* monoclinic Ga2Rh4La3(010) slab [C2/m, no. 12], 4.2 Å thick layer: PET-OMat-S (machine-learned potential) surface energy 0.97 J/m2
* tetragonal IrSrGe3(100) slab [I4mm, no. 107], 13.3 Å thick layer: DFT-HSE06 (remark: doubtful: it includes the strain energy of another functional's geometry) surface energy 0.96 J/m2
* orthorhombic HgCu2SiS2Se2(110) slab [Fmm2, no. 42], 11.1 Å thick layer: PET-OMAD-S (machine-learned potential) surface energy 0.54 J/m2
* Al5Si [P-62m], (10-10) surface, 12.7 Å film: DFT-r2SCAN surface energy 1.04 J/m2
* BaCd2 [Imma], (110) surface, 8.8 Å film: HSE12 (remark: doubtful: it includes the strain energy of another functional's geometry) surface energy 0.59 J/m2
* orthorhombic VTi3C3(001) slab [Cmcm, no. 63], 8.6 Å thick layer: PET-MAD-S 1.6 (machine-learned potential) surface energy 1.91 J/m2
* orthorhombic AlW5Ta6(001) slab [Immm, no. 71], 20.5 Å thick layer: DFT-HSE06 (remark: doubtful: it includes the strain energy of another functional's geometry) surface energy 3.29 J/m2
* tetragonal NiTa(001) slab [P4/nmm, no. 129], 5.8 Å thick layer: DFT-r2SCAN surface energy 3.71 J/m2
* Pt [P63/mmc], (10-11) surface, 8.6 Å film: DFT-HSE06 (remark: doubtful: it includes the strain energy of another functional's geometry) surface energy 1.56 J/m2 [measured: Pt (Fm-3m): mean surface energy 2.28 J/m² (at the melting point)]
* orthorhombic SnAu2BaS4(010) slab [I222, no. 23], 3.8 Å thick layer: MS0 (remark: doubtful: it includes the strain energy of another functional's geometry) surface energy 0.15 J/m2
* Ni5Ga2Si [I4/mmm], (100) surface, 3.6 Å film: SevenNet-0 (machine-learned potential) surface energy 1.45 J/m2
* orthorhombic ZnCd4Se2Te3(010) slab [Imm2, no. 44], 6.6 Å thick layer: r2SCAN+SOC (remark: doubtful: it includes the strain energy of another functional's geometry) surface energy 0.33 J/m2